r2SCAN meta-GGA gives the neutral O interstitial in InAl5As6 (space group P1) (36-atom cell, from the pure elements) a formation energy of -1.64 eV.
PET-MAD-S 1.6 (machine-learned potential) gives neutral interstitial N in NbN (niobium nitride) (space group P-62m) (36-atom cell, N-rich) a formation energy of 1.43 eV.
HSE06 hybrid DFT gives the neutral Ba vacancy in BaMnRhP2 (space group I-4m2) (25-atom cell, from the pure elements) (remark: doubtful: it includes the strain energy of another functional's geometry) a formation energy of -1.82 eV.
vdW-DF2 predicts that neutral antisite Ti on the Pt sublattice in TiPt2S2Se4 (space group P-3m1) (36-atom cell, from the pure elements) (remark: doubtful: it includes the strain energy of another functional's geometry) has a formation energy of -2.67 eV.
optB88-vdW predicts that neutral antisite La on the Sr sublattice in SrLa2InN (space group P4/mmm) (30-atom cell, from the pure elements) (remark: doubtful: it includes the strain energy of another functional's geometry) has a formation energy of -0.25 eV.
PET-OMat-S (machine-learned potential) predicts that the neutral Si vacancy in Ge5Si (space group C2) (48-atom cell, Si-rich) has a formation energy of 1.52 eV.
MACE-MPA-0+D3(BJ) (machine-learned potential) predicts that neutral antisite Zn on the Ge sublattice in Rb2ZnGe (space group Cmcm) (32-atom cell, from the pure elements) has a formation energy of 1.29 eV.
vdW-DF2 predicts that neutral antisite Na on the Sr sublattice in Na2SrPbCl6 (space group R3) (40-atom cell, from the pure elements) (remark: doubtful: it includes the strain energy of another functional's geometry) has a formation energy of 4.61 eV.
DFT (PBEsol) predicts that the neutral C vacancy (next to 4 Al and 2 Hf) in HfAlC2 (space group P4/mmm) (32-atom cell, from the pure elements) has a formation energy of -2.98 eV.
r²SCAN+SOC gives neutral interstitial Ir in Sr2ScIr4Ge3 (space group P-4m2) (30-atom cell, from the pure elements) (remark: doubtful: it includes the strain energy of another functional's geometry) a formation energy of 1.65 eV.
r²SCAN+D3(BJ)-ATM gives neutral antisite Ir on the Rh sublattice in MgIrRhAl (space group F-43m) (32-atom cell, from the pure elements) (remark: doubtful: it includes the strain energy of another functional's geometry) a formation energy of 0.27 eV.
DFT (PBEsol) gives a neutral Al vacancy (site 3 of 4) in ZrCu4Al8 (space group Immm) (26-atom cell, from the pure elements) a formation energy of 0.19 eV.
PET-MAD-S 1.6 (machine-learned potential) gives the neutral In vacancy (site 1 of 4) in In4Ga2PAs5 (space group P1) (36-atom cell, from the pure elements) a formation energy of 3.57 eV.
r2SCAN meta-GGA gives neutral interstitial Ca in Ca2CoPt3Si4 (space group P-4m2) (30-atom cell, from the pure elements) a formation energy of 3.19 eV.
r²SCAN+D3(BJ) gives neutral antisite Po on the Se sublattice in Po2Bi2Se (space group R-3m) (35-atom cell, from the pure elements) a formation energy of 0.80 eV.
r²SCAN+SOC gives a neutral Ge vacancy (6-fold site) in ZrNi3Ge2Si2 (space group Pm) (32-atom cell, from the pure elements) (remark: doubtful: it includes the strain energy of another functional's geometry) a formation energy of 0.14 eV.
r2SCAN meta-GGA gives a neutral S vacancy (next to 1 Ga and 3 In) in In5GaS8 (space group I-4) (28-atom cell, from the pure elements) a formation energy of 1.63 eV.
r²SCAN+D3(BJ)+SOC predicts that neutral antisite Sb on the Hf sublattice (3-fold site) in Hf3C2Sb (space group P6_3/mmc) (48-atom cell, from the pure elements) (remark: doubtful: it includes the strain energy of another functional's geometry) has a formation energy of 5.01 eV.
mBEEF gives the neutral Sn vacancy (next to 3 C and 1 Si) in Sn2Si7C (space group R3m) (40-atom cell, from the pure elements) (remark: doubtful: it includes the strain energy of another functional's geometry) a formation energy of 3.95 eV.
r2SCAN meta-GGA predicts that the neutral Sr vacancy (12-fold site) in SrLaO (space group P-1) (36-atom cell, from the pure elements) has a formation energy of 1.10 eV.
PET-OMat-S (machine-learned potential) gives the neutral Co vacancy (next to 5 Co, 3 Ge and 3 Si) in Co7Ge2Si2 (space group P-6m2) (33-atom cell, from the pure elements) a formation energy of 0.99 eV.
OFR2 predicts that the neutral Si vacancy in Sr2RuCoSi2 (space group P-4m2) (24-atom cell, from the pure elements) (remark: doubtful: it includes the strain energy of another functional's geometry) has a formation energy of 3.51 eV.
MACE-MPA-0 (machine-learned potential) predicts that neutral interstitial Te in V2Pt3Se5Te5 (space group P1) (30-atom cell, from the pure elements) (remark: doubtful: it includes the strain energy of another functional's geometry) has a formation energy of 2.95 eV.
SevenNet-l3i5+D3(BJ) (machine-learned potential) gives a neutral Zn-on-Cd antisite (site 3 of 3) in Cd3Zn3S4Te2 (space group Cm) (36-atom cell, from the pure elements) a formation energy of -0.17 eV.
WC gives a neutral Ga-on-In antisite (site 1 of 3) in In3Ga4As7 (space group P1) (28-atom cell, from the pure elements) (remark: doubtful: it includes the strain energy of another functional's geometry) a formation energy of -0.29 eV.
DFT (PBEsol) predicts that neutral antisite Sb on the Ni sublattice in half-Heusler TmNiSb (24-atom cell, from the pure elements) has a formation energy of 1.85 eV.
PET-OMat-S (machine-learned potential) predicts that neutral antisite Al on the In sublattice in In2Ga4AlSb7 (space group Imm2) (28-atom cell, from the pure elements) has a formation energy of -0.09 eV.
r2SCAN meta-GGA gives a neutral Ag-on-Cu antisite in Ni3AgCu2Sn2 (space group P-4m2) (32-atom cell, from the pure elements) a formation energy of 0.43 eV.
PET-OMat-S (machine-learned potential) predicts that the neutral In vacancy (site 2 of 2) in Au15AgIn4 (space group P4/mmm) (40-atom cell, from the pure elements) has a formation energy of 0.56 eV.
r²SCAN+SOC predicts that the neutral H interstitial in AgPbSeF (space group P4/nmm) (32-atom cell, from the pure elements) (remark: doubtful: it includes the strain energy of another functional's geometry) has a formation energy of 1.63 eV.
SevenNet-0 (machine-learned potential) predicts that neutral antisite Cl on the S sublattice in a sheet of AlSCl (36-atom cell, from the pure elements) has a formation energy of 0.14 eV.
HSE06 hybrid DFT gives the neutral Bi vacancy (site 1 of 2) in Sr8ZnBi5 (space group I-4) (28-atom cell, from the pure elements) (remark: doubtful: it includes the strain energy of another functional's geometry) a formation energy of 2.62 eV.